With r2SCAN+rVV10 with HSE06 band edges, we obtain for SrZn<sub>2</sub>P<sub>2</sub>(0001) (P-3m1) contacted by dysprosium dihydride (111) (Fm-3m) (remark: this method failed a lab check: a barrier's change between two metals on one substrate; 4f levels left out) an n-type Schottky barrier of 0.23 eV and a p-type Schottky barrier of 1.22 eV.
With r2SCAN+rVV10, we obtain for the YAg(110) (Pm-3m)/arsenic triselenide (010) (P2<sub>1</sub>/c) interface a shortest distance across the interface of 2.53 Å and a dipole potential step across the interface of -1.59 eV.
Calculations on Im-3m Nb(100) on Fd-3m Lu2Ti2O7(100) with r2SCAN+rVV10 with HSE06 band edges (remark: this method failed a lab check: a barrier's change between two metals on one substrate) yield an n-type Schottky barrier of 0.52 eV and a p-type Schottky barrier of 3.75 eV.
With r2SCAN+rVV10 with HSE06 band edges, we obtain for gadolinium oxide (110) (Ia-3) contacted by ScPt<sub>3</sub>(110) (Pm-3m) (remark: this method failed a lab check: a barrier's change between two metals on one substrate; 4f levels left out) an n-type Schottky barrier of 1.51 eV and a p-type Schottky barrier of 3.88 eV.
With r2SCAN+rVV10, we obtain for the La<sub>3</sub>TaO<sub>7</sub>(001) (Cmcm)/LuNiSb(110) (F-43m) interface a work of separation (WoS) of 1.54 J m⁻², a shortest distance across the interface of 2.02 Å and a dipole potential step across the interface of -0.20 eV.
Calculations on Ir<sub>2</sub>Si on silicon(111), with interfacial Sr with r2SCAN with HSE06 band edges (remark: this method failed its lab check) yield an n-type Schottky barrier of 0.72 eV and a p-type Schottky barrier of 0.40 eV.
With r2SCAN with hybrid band edges, we obtain for amorphous P<sub>0.7</sub>Ti<sub>0.3</sub>O<sub>2.35</sub> on a 4H-SiC substrate (remark: a learned potential made the glass; this method failed a lab check: barrier for electrons) a CBO (insulator minus the semiconductor) of 1.645 eV.
Calculations on Bi impurity on a mixed (Ge,Si) site at the interface between NiSi<sub>0.5</sub>Ge<sub>0.5</sub>(010) and Si<sub>0.5</sub>Ge<sub>0.5</sub>(001) (1.62×10¹⁴ cm⁻²) with r2SCAN (remark: an idealized interface; this method failed its lab check) yield an electron SBH of 0.38 eV and a p-type SBH of 0.22 eV.